Calculated properties

- triclinic BaSiBi [#1]: r2SCAN theoretical density 5.74 g/cc, decomposition energy (negative if stable) 132 meV per atom, atomisation energy per atom 3.59 eV per atom, DOS at E_F 0.15 per eV per atom
- monoclinic PbSn6GeS8 [#8]: r2SCAN+rVV10 shear modulus of elasticity 19 GPa, Young modulus 47 GPa
- tetragonal Ba2VO4 [#139]: constrained RPA (on r2SCAN's bands without spin) constrained-RPA Hund's rule coupling in the frontier d manifold 0.40 eV, ratio (cost of electron transfer between two ions)/(orbital broadening by hopping) 1.88, frontier d-band interaction-to-bandwidth ratio U/W (cRPA) 1.67, cRPA Hubbard U for the frontier d bands 3.5 eV
- monoclinic Sr3V2MoGe3 [#14]: r2SCAN (remark: the magnetic order is undecided) net spin moment 0.14 Bohr magnetons per atom
- cubic Sr21Bi8Br18 [#225]: HSEsol average volume per atom 39.9 Å³ per atom
- monoclinic La2NbO4 [#10]: r2SCAN calculated energy band gap 0.00 eV
- tetragonal Th5Fe4OsC5H5 [#84]: r2SCAN maximum local magnetic moment 2.16 Bohr magnetons, spontaneous magnetization 0.00 T, abs(P(E_F)) 0.00 %, ferromagnetic stabilization energy relative to the lowest competing magnetic order -201 meV per magnetic atom
- orthorhombic BiScSe3 [#70]: r2SCAN+rVV10 calculated energy band gap 1.09 eV
- triclinic S6O18 [#2]: r2SCAN+D4 E_f -1.13 eV per atom [expt.: SO3 (phase not stated): formation enthalpy -454.51 kJ/mol (298.15 K)]
- cubic ScVF6 [#225]: r2SCAN+U E_f -3.73 eV per atom
- trigonal magnesium niobate [#143]: r2SCAN shear modulus of elasticity 92 GPa, Young modulus 229 GPa
- Al3C [P1]: r2SCAN E_f -0.05 eV per atom
- HfNbSi2 [P21/c], no spin: r2SCAN theoretical density 8.30 g/cc, atomisation energy per atom 6.15 eV per atom, DOS at E_F 0.386 per eV per atom
- trigonal NbVO4F2 [#143]: r2SCAN+rVV10 average volume per atom 12.4 Å³ per atom
- (100) tetragonal tungstic oxide surface [#130]: r2SCAN+rVV10 surface energy per unit area 0.85 J/m^2
- monoclinic VPdCuP2 [#11]: r2SCAN+rVV10 E_f -0.47 eV per atom
- tetragonal Ba2HfReN5 [#129]: r2SCAN average volume per atom 17.7 Å³ per atom
- orthorhombic YGa3N4 [#36]: r2SCAN average volume per atom 12.4 Å³ per atom
- monoclinic Ga5Ge3 [#12], no spin: r2SCAN theoretical density 5.56 g/cc, atomisation energy per atom 3.19 eV per atom, DOS at E_F 0.199 per eV per atom
- monoclinic GaAlTeSe2 [#9]: G₀W₀@r2SCAN (with r2SCAN's spin-orbit coupling added) calculated direct QP gap (G₀W₀+SOC) 1.89 eV, calculated direct QP gap minus fundamental QP gap (G_0W_0, SOC included) 0.09 eV
- cubic GdNi2O4 [#227]: r2SCAN average volume per atom 11.7 Å³ per atom
- Pu5AgHg2 [Cmmm]: r2SCAN net spin moment 3.90 Bohr magnetons per atom
- InGa3N4 [Pmc21]: r2SCAN E_f -0.49 eV per atom
- monoclinic Y4B [#10]: r2SCAN (remark: the magnetic order is undecided) maximum local magnetic moment 0.40 Bohr magnetons, spontaneous magnetization 0.00 T, abs(P(E_F)) 0.00 %, ferromagnetic stabilization energy relative to the lowest competing magnetic order -1 meV per magnetic atom
- monoclinic Ti3Mn5Al [#12]: r2SCAN (remark: the magnetic order is undecided) maximum local magnetic moment 2.80 Bohr magnetons, spontaneous magnetization 0.26 T, abs(P(E_F)) 12 %
- GaSn2Sb [P3m1]: r2SCAN+rVV10 theoretical density 5.61 g/cc, decomposition energy (negative if stable) 60 meV per atom, atomisation energy per atom 3.23 eV per atom, DOS at E_F 0.03 per eV per atom
- monoclinic Ho2CrO5 [#15]: r2SCAN+U average volume per atom 13.6 Å³ per atom
- Au7P6 [Ibam], no spin: r2SCAN+rVV10 theoretical density 10.42 g/cc, atomisation energy per atom 3.82 eV per atom, DOS at E_F 0.288 per eV per atom
- MnFeAs2 [Pmc21]: r2SCAN theoretical density 7.11 g/cc, decomposition energy (negative if stable) 52 meV per atom, atomisation energy per atom 3.63 eV per atom, DOS at E_F 0.40 per eV per atom
- orthorhombic palladium(II) disulfate [#63]: r2SCAN high-frequency dielectric constant ε_∞ (r2SCAN) 2.99
- triclinic Ga3S4 [#1]: r2SCAN+rVV10 average volume per atom 22.2 Å³ per atom
- triclinic Ba2GaSe3 [#2]: r2SCAN calculated energy band gap 2.36 eV